DFT results

Neutral Ag at an interstitial site in PdZrSi (space group Pnma) (24-atom cell) was studied in r2SCAN+SOC, where its computed highest occupied to lowest unoccupied eigenvalue gap equals 0.000 eV. Within MACE-MPA-0 (machine-learned potential), Si substituting for Al in NbPd2Al (space group P4/mmm) (1 in 8) is found to have a substitutional energy of 0.74 eV. Cl substituting for N (site 1 of 2) in orthorhombic BeSiN2 (6.25% Cl) was studied in DD-r2SCANH (remark: doubtful), where its computed maximum gap around the Fermi energy equals 3.606 eV. Ni5MgP2 (space group Immm) was studied in PBEsol+DMFT, where its highest long-lived on-site d-electron moment in the paramagnetic (PM) phase equals 0.085 μB, its max. d-shell μ_inst equals 0.986 μB and its quasiparticle mass enhancement 1/Z equals 1.312. Within DFT-r2SCAN, AuSr2N (space group P2_1/m) is found to have an incompressibility of 51 GPa. Within DFT-r2SCAN, Mg substituting for Pd in B20 AlPd (6.25% Mg) is found to have a lattice constant a of 4.887 Å, a ⟨d⟩ from the doped site to its 13 NNs of 2.839 Å and a change in average atomic volume of 1.390 %. Within LDA+SOC, the Ru3Cr(0001) surface (space group P6_3/mmc) (8.4 Å film) is found to have a computed Eg of 0.00 eV. pyrite-type GeN2 (space group Pa-3) was studied in DFT-HSE06 (remark: doubtful), where its formation enthalpy equals 0.28 eV per atom. As measured, Al2O3 (phase not stated) has a mean surface energy of 0.905 J/m² (polycrystal). Within DFT-r2SCAN, the Al2O3(010) surface (space group P2_1/c) (12.0 Å film) is found to have a surface energy σ of 1.34 J/m2. Within DFT-r2SCAN, a neutral Y monovacancy in AlNi4Y (space group Cmmm) (36-atom cell, from the pure elements) is found to have an E_form of 4.66 eV. Within PET-MAD-S 1.6 (machine-learned potential), a neutral Ti antisite on the Pd site (next to 10 Pd and 2 Ti) in Pd7Ti (space group Fm-3m) (32-atom cell, Ti-rich) is found to have an E_form of -2.03 eV. Within DFT-HSE06, In substituting for Si (site 5 of 5) in triclinic CaSi2O5 (1 in 8) is found to have a substitutional energy of 7.24 eV. Within PET-OMat-S (machine-learned potential), Ag4Si (space group P-42_1c) is found to have an incompressibility of 70 GPa. A neutral Ni monovacancy in NiHf2Si2 (space group P4/mbm) (30-atom cell, from the pure elements) was studied in DFT-PBEsol, where its E_form equals 2.93 eV. Within DFT-r2SCAN, Sn substituting for Si in orthorhombic ZnSiN2 (space group Pna2_1) (1 in 8) is found to have a lattice constant a of 5.314 Å, a cell length b of 6.308 Å, a c lattice constant of 5.080 Å, a ⟨d⟩ from the doped site to its 4 NNs of 2.014 Å and a change in average atomic volume of 3.571 %. Within DFT-r2SCAN, a neutral native Ba interstitial in AgRh3Ba8 (space group R-3m) (24-atom cell) is found to have a maximum atomic displacement in the host lattice of 0.776 Å. P substituting for Te in TeO3 (space group R-3c) (1 in 8) was studied in DFT-r2SCAN, where its lattice constant a equals 4.875 Å, its c lattice constant equals 12.90 Å, its ⟨d⟩ from the doped site to its 6 NNs equals 1.730 Å and its change in average atomic volume equals -3.654 %. A neutral Ba interstitial in BaSiF6 (space group Fm-3m) (32-atom cell) was studied in DFT-r2SCAN, where its maximum atomic displacement in the host lattice equals 0.632 Å. A neutral H vacancy in Sc2CrH6 (space group Fm-3m) (36-atom cell) was studied in DFT-PBEsol, where its computed maximum gap around the Fermi energy equals 0.258 eV and its computed highest occupied to lowest unoccupied eigenvalue gap equals 0.258 eV. the TiZr2N(10-10) surface (space group P6_3/mmc) (11.0 Å film) was studied in DFT-r2SCAN, where its N(E) within ~0.2 eV of EF equals 1.131 states/eV per atom. Within DFT-r2SCAN, In2RuY6 (space group P-62m) is found to have a lattice constant a of 8.544 Å and a c lattice constant of 3.963 Å. A sheet of TiAsS4 (space group P2/m) (1 layer) was studied in r2SCAN+D3(BJ), where its energy of cleavage equals 0.35 J/m2. Within HSEsol, TaVN (space group P3m1) is found to have a N(E) within ~0.4 eV of EF of 0.414 states/eV per atom. Within MACE-MPA-0 (machine-learned potential), Ba6PdAg5 (space group Cmmm) is found to have a cell volume per atom of 34.3 A^3/atom.